| crystal | space group | method | result |
|---|---|---|---|
| Nb₂YO₆ | C2/m, #12 | r²SCAN | mean Bader charge (Y) 2.33 e; mean Bader charge (Nb) 2.66 e; mean Bader charge (O) -1.28 e |
| LaRh2Al2 | I4/mmm | r²SCAN | mean Bader charge (La) 1.56 e; mean Bader charge (Rh) -2.26 e; mean Bader charge (Al) 1.48 e |
| Ru₁₈Fe₂Ti₉B₈ | P4/mbm, #127 | r²SCAN | mean Bader charge (Ti) 1.49 e; mean Bader charge (Fe) 0.56 e; mean Bader charge (Ru) -0.69 e; mean Bader charge (B) -0.26 e |
| Ta4MoSe10 | Cm | r²SCAN+rVV10 | volume 21.9 Å³ per atom |
| RuN₂ | Pnnm, #58 | r²SCAN | reflectance (450 nm) 46 %; reflectance (550 nm) 55 %; reflectance (633 nm) 60 %; reflectance (650 nm) 60 % |
| Sc4Mo2Zn3C3 | C2/c | r²SCAN | plasma frequency 2.06 eV; rms Fermi velocity 2.30 ×10⁵ m/s; resistivity times mean free path 29.1 ×10⁻¹⁶ Ω m²; lowest plasma frequency 2.04 eV; highest plasma frequency 2.12 eV; resistivity times mean free path along best axis 26.4 ×10⁻¹⁶ Ω m² |
| Ac₂H₅ | I4₁/amd, #141 | r²SCAN | field gradient Vzz (Ac) 4.29 ×10²¹ V/m²; field gradient's asymmetry (Ac) 0.12 |
| BiSn₂Sb₂ | R-3m, #166 | r²SCAN+rVV10 | formation energy 0.03 eV per atom |